Calculated properties

Formula & Space group & System & Method & Remark & Minimum optical phonon frequency ω_min at the Γ point (imaginary modes negative) [cm-1] \\
\hline
CoNiCu2 & P4mm & - & SevenNet-l3i5 (machine-learned potential) & - & 127.2 \\
Li₂AuGe & F4̄3m, cubic & - & PET-MAD-S 1.6 (machine-learned potential) & - & 125.7 \\
Pb2SeTe & P4/mmm & +1.5% uniaxial strain along [110] & PBE & - & -55.00 \\
InGaAs₂ & P3m1, trigonal & (0001) biaxial strain, ε = +0.8% & GFN1-xTB (tight binding) & - & 14.09 \\
Ga₂BAs₃ & P3m1, trigonal & - & PBE & - & 55.65 \\
KSnH3 & Pm-3m & - & PET-OMat-S (machine-learned potential) & - & -1061 \\
TiW & Cmmm, orthorhombic & +1.5% uniaxial strain parallel to [010] & PBE & - & 147.2 \\
Mg7La & P4/mmm & +1% biaxial strain in the (001) plane & SevenNet-l3i5 (machine-learned potential) & - & 71.92 \\
VH₂ (vanadium dihydride) & Fm3̄m, cubic & using the TiH₂ cell parameters & r2SCAN & doubtful & 982.2 \\
AgRu3 & Pm-3m & on the lattice of Ru3Rh & PBEsol & - & 136.2 \\
NbAl & Cmmm, orthorhombic & - & PBEsol & - & 171.1 \\
FeAl & Pm-3m & -1.2% biaxial strain in the (001) plane & PBE & - & 351.1 \\
Zn3Bi2 & Pn-3m & - & LDA & - & -73.21 \\
rocksalt scandium nitride & - & (001) biaxial strain, ε = -1% & PBEsol & - & 285.9 \\
AlB2-type tungsten diboride & - & - & PBEsol & - & 218.0 \\
InBSbAs & P3m1, trigonal & - & PBEsol & - & 21.67 \\